Calculated properties

Within B3LYP-D4/C-PCM, the second transition state in the aqueous oxidation of the Si-Si bond of SiH2(OH)-SiH3 (a cluster model of silicon) by H2O2 with HF (3 further explicit waters, etchant at 1 mol/L, its parts already together, multistep oxidation; at this point: Si-O forms, Si-Si breaks, O-O breaks and 2 H transfers) is found to have a silicon–silicon separation along the bond to the leaving group of 2.430 angstrom and a magnitude of the imaginary frequency ν‡ of 475 cm-1.

Within HISS, an O vacancy with added N near the interface of orthorhombic Hf0.5Zr0.5O2(100) on amorphous Al2O3 (0.0 Å into the amorphous Al2O3 from interface 1) (remark: one site in one model; not checked against measurements) is found to have an E_bind of N (isolated-atom reference, positive = stable against loss of the atom), same charge +1 with and without the atom of 3.88 eV, an E_bind of N (isolated-atom reference, positive = stable against loss of the atom), same charge 0 with and without the atom of 6.23 eV, an E_bind of N (isolated-atom reference, positive = stable against loss of the atom), same charge -1 with and without the atom of 9.05 eV and a binding energy (positive if bound) relative to a free N atom (Fermi level at the CBM of orthorhombic Hf0.5Zr0.5O2) of 9.05 eV.

Within LC-ωPBE-D3(BJ)/SMD//B3LYP-D4, Si-O bond breaking by HF(aq) in SiO2 modeled as a Si(OH)2F-OSi(OH)3 cluster (4 further explicit waters, etchant at 1 mol/L, associative path) (remark: this method missed its lab check) is found to have a free energy of the product complex with respect to the isolated reactants at 25 °C of 17.5 kJ mol⁻¹.

Within r²SCAN+rVV10, a surface O atom (bonded to Ir, and to Nb of the adsorbate; 0.7 Å above the adsorbate-free surface's top heavy atom) beside intact adsorbed NbCl5 on Ir(111), with a quarter layer of O in fcc hollows (2×2) (coverage 0.98 per nm²) (remark: partly dissociated, with a bond stretched by over 18%; at best metastable, as a reacted form is lower; a bond of the surface opens) is found to have an oxygen–iridium bond length of 1.97 angstrom and a d(O–Nb_ads) of 1.80 angstrom.

Within r²SCAN ΔSCF, an O atom (bonded to 3 Hf at 1.98 to 2.13 Å; 3.4 Å from the defect's centre; 4.3 Å into the monoclinic HfO2(001) from the electrode's outer plane) at Nb on Hf's site (2.2 Å into the monoclinic HfO2(001) from the electrode's outer plane) in a stack of m-phase HfO2(001) contacted on both sides by Ti3AlC(001) (remark: atoms' shifts narrowly missed their lab check; one small model of the interface; the stack's own moments are left out) is found to have an O 1s core-level shift relative to the same atom in the defect-free structure of -0.81 eV.

Within r²SCAN molecular dynamics, one impact of a neutral 25 eV Ne atom on F-passivated 2×1 Si(100) surface with each dimer atom capped by a single F (incident along the normal, on a line that passes 1.31 Å from Si 2.5 Å below the top and 0.63 Å from Si 3.9 Å below the top, slab at 0 K, depths below the host's highest atom, negative above it) (remark: one trajectory, not a mean) is found to have a slab kinetic energy at 26.3 fs of 0.07 eV, a slab kinetic energy at 30.7 fs of 0.14 eV, a slab kinetic energy at 45.9 fs of 6.49 eV, a slab kinetic energy at 69.8 fs of 14.34 eV, a slab kinetic energy at 214.7 fs of 4.17 eV and a slab kinetic energy at 343.7 fs of 4.16 eV.

Within TASK on r²SCAN geometries, Pmc21 MgZnO2 doped with 2.6×10^21 cm^-3 Hf on Zn sites (12.5% substitution) (ordered alloy, periodic array of neutral dopants, at the undoped r2SCAN lattice, no spin-orbit coupling) (remark: not checked against measurements; the host is distorted throughout the cell) is found to have a mean height above the valence-band top of the Hf d level resonant with the conduction band of 7.32 eV, a lowest energy of the hafnium d level in the conduction band, referenced to the top of the valence band of 6.31 eV, an upper limit of the conduction-band Hf d level above the valence band maximum (VBM) of 8.64 eV, a proportion of states occupied in the conduction-band Hf d level of 0.0 % and a Hf-projected weight of the Hf d resonance in the conduction band of 55 %.

Within HSE06 hybrid DFT, interstitial Si in stibnite Sb2S3 (space group Pnma) (with the pure elements as reservoirs) (remark: a lower state may be missing; not checked against measurements) is found to have a formation energy (EF = Eg/2) of -0.15 eV, a favored charge state for the Fermi level at the gap center of 2 e, an E_f(q = +4, EF = E_VBM) of -3.67 eV, an E_f(q = +2, EF = E_VBM) of -1.99 eV and an E_f(q = 0, EF = E_VBM) of 0.94 eV.